Computed values

When the reaction Mo((CH3)3CN)2(N(CH3)2)2* + H* → Mo((CH3)3CN)2(N(CH3)2)* + HN(CH3)2* on Mo(321) is calculated with r2SCAN+rVV10//rev-vdW-DF2 (remark: this method puts whole depositions too far uphill), the reaction energy (each species adsorbed separately) is -1.32 eV.

When SiH(NMe2)3 adsorbed on hydroxylated monoclinic HfO2(-111), with 2.3 terminal OH and 2.3 bridging OH per nm² (adsorbed without dissociation, 0.76/nm²) is calculated with ωB97M-V//r2SCAN+rVV10 (remark: not checked against measurements), the adsorption energy (negative if bound) is -1.48 eV.

When the etch step H(g) → H (on its neighbour Ge), with none of the surface's bonds parted (the first reaction of H• near the Ge-Ge back bond of (*Ge)3GeCl) on Ge(111) covered by 1 ML Cl (one per top Ge atom) (1.25 nm² surface cell) is calculated with transition-state theory on HSE06-D3(BJ)//r2SCAN+rVV10 with a ωB97M-V cluster correction (remark: r2SCAN+rVV10 missed its lab check on barriers; a lower path may exist; another bond may react more easily; semilocal DFT tends to lower or remove radicals' barriers; the saddle may be that of another motion), the log10 of the rate of crossing the barrier in s⁻¹ (from the gas at 1 Torr, per free site, 25 °C) is 1.2, the log10 of the rate of crossing the barrier in s⁻¹ (from the gas at 1 Torr, per free site, 250 °C) is 2.9 and the log10 of the rate of crossing the barrier in s⁻¹ (from the gas at 1 Torr, per free site, 600 °C) is 3.9.

When the nearest metal to an H on metal at an O vacancy holding two H (charge 0) in InGaZnO4 in the amorphous phase is calculated with HSE06 on r2SCAN geometries (remark: such values missed their lab check, which had only other elements; a learned potential made the glass; some sites include a lasting rearrangement of the glass), the size of the quadrupole coupling C_Q of ¹¹⁵In (mean over 8 sites where that is In) is 358 MHz, the size of the quadrupole coupling C_Q of ¹¹⁵In (lowest of 8 sites where that is In) is 160 MHz, the size of the quadrupole coupling C_Q of ¹¹⁵In (highest of 8 sites where that is In) is 597 MHz and the scatter (1σ) of the size of the quadrupole coupling C_Q of ¹¹⁵In (over 8 sites where that is In) is 141 MHz.

We ran r2SCAN+rVV10 on polar orthorhombic (Pca21) ZrO2 ((101) epitaxial film, in-plane biaxial strain -2%) and found that its mean Bader charge of Zr is 2.69 e and its mean Bader charge of O is -1.34 e.

We ran LAK ΔSCF on r2SCAN geometries on an O atom (neighbours Ga at 1.90 Å (which has 4 O), Ga at 1.90 Å (5 O), Ga at 2.12 Å (5 O), Zn at 2.14 Å (4 O); 3.09 Å from the defect) at an O vacancy (charge +2; the missing O was bonded to 3 Ga and 1 Zn; nearest metals Ga at 2.1 Å, Ga at 2.3 Å, Ga at 2.8 Å, Zn at 2.9 Å and Ga at 3.1 Å) in amorphous oxide of Ga and Zn in the atomic ratio 5:1 (remark: not checked against measurements; a learned potential made the glass; includes a lasting rearrangement of the glass; without the cell's charged background, about 0.2 eV higher per unit of positive charge) and found that its core-level O 1s binding-energy shift (relative to its element's mean in the defect-free film) is 0.33 eV.

We ran ωB97X-D3(BJ) on gaseous WCl2Br3⁻ (triplet, anion of: tribromodichlorotungsten) and found that its W-Cl distance (center to ligand) is 2.277 Å, its shortest W-Br distance (center to ligand) is 2.422 Å, its longest W-Br distance (center to ligand) is 2.530 Å, its smallest Br-W-Br angle is 90 degrees, its largest Br-W-Br angle is 179 degrees and its smallest Br-W-Cl angle is 90 degrees.

When Si-terminated PtSi(011) slab (axes b < a < c) carrying adsorbed CH3CCHCCH2 is calculated with rev-vdW-DF2, the shortest bond from adsorbate C to surface Si is 1.88 Å and the longest C-C bond length within the adsorbate is 1.51 Å.

When the gas-phase dissociative ionization e⁻ + GaMe2(OtBu) → GaMe(OtBu) + CH3⁺ + 2 e⁻ is calculated with PBE0-D3(BJ)//ωB97X-D3(BJ) (remark: not checked against measurements), the thermochemical threshold energy at 0 K is 13.03 eV.

When pyridine adsorbed on β-Si3N4(0001) with 6.0 OH and 6.0 NH per nm² (coverage 0.67 per nm², intact) is calculated with HSE06-D3//r2SCAN+rVV10 (remark: not checked against measurements; the surface is metastable, as it has a lower form), the adsorption energy (negative if bound) is -0.83 eV.

We ran DFT (r2SCAN) on the 30-degree Shockley partial in silicon carbide (space group F-43m) (Burgers vector 1/6⟨112⟩, line along ⟨110⟩, glide plane (111), core structure: glide set, with its core atoms paired along the line, dipole array with cores 15 Å apart) (remark: not checked against measurements) and found that its core energy (core radius b, mean of the C and Si cores) is 0.393 eV/Å, its line energy (core, elastic and stacking fault parts, mean of the C and Si cores) is 0.959 eV/Å, its prelogarithmic elastic factor is 0.319 eV/Å and its excess volume per unit length (mean of the C and Si cores) is 1.2 Å³/Å.

When MoO2Cl2 adsorbed on a full inhibitor layer of acetic acid (bound by AcOH + OH* → C2H3O2* + H2O; 3.4 per nm²), less one molecule per cell, on a-SiO2 slab with 4.1 surface OH per nm² (1.45 nm² supercell) is calculated with rev-vdW-DF2//r2SCAN+rVV10 (remark: not checked against measurements; one patch of a glass that a learned potential made; the slab has a lower form), the molecular adsorption energy (negative if bound) is -0.63 eV.

We ran r2SCAN + T-matrix and Boltzmann transport on Ti on In's site in bixbyite In2O3 (space group Ia-3) (C2-symmetric In site, charge +1, no free-carrier scattering, 1e20 defects/cm³, 300 K, relaxation-time approximation) (remark: this method missed its lab check on dopants that give free carriers; the defect's scattering is probably a little low) and found that its phonon frequency (below which 50% of the heat is carried) is 1.5 THz and its phonon mean free path (below which 50% of the heat is carried) is 130 nm.

When S substituting for Si at the coherent interface of C54 TiSi2(001) with O-terminated α-quartz SiO2(0001) (one solute atom per 0.59 nm², matched at 1:1 surface cells, rotated by 0.1°, SiO2 strained by -2.9% and -3.4%, with a the shortest axis and c the longest) is calculated with RPBE (remark: the same calculation in r2SCAN missed its lab check; an idealized interface, with no sites tried inside the SiO2; the conductor would break within itself first; the fracture surfaces are metastable; the bare oxygen-rich face may have a lower form), the Rice-Wang change in the work of separation per solute atom (negative if embrittling) (solute on the TiSi2 fracture surface) is -1.62 eV.

When the reaction [C5H7O2]* + TiCl4 → Cl* + [C5H7O2]TiCl3* at a full inhibitor layer of acetylacetone (enol) (bound by Hacac → C5H7O2* + ½ H2; 3.4 per nm²), less one molecule per cell, on clean TiN(100) (1.78 nm² supercell) is calculated with r2SCAN+rVV10 (remark: not checked against measurements; from a constrained structure, not a true saddle; the adsorbed precursor is ionized, so this holds only at about one per cell), the activation barrier (from the adsorbed state) is 0.15 eV.

We ran hybrid DFT (HSE06) on a single vacancy in silicon (M_tot = 1 μ_B at q = -1, M_tot = 0 μ_B at q = -2) (remark: the spin is unsure; one vibration describes it poorly; such barriers missed their lab check, and real ones can be far lower) and found that its classical capture barrier from the configuration-coordinate curves (electron capture at charge -1) is 0.08 eV and its Marcus capture barrier (electron capture at charge -1) is 0.01 eV.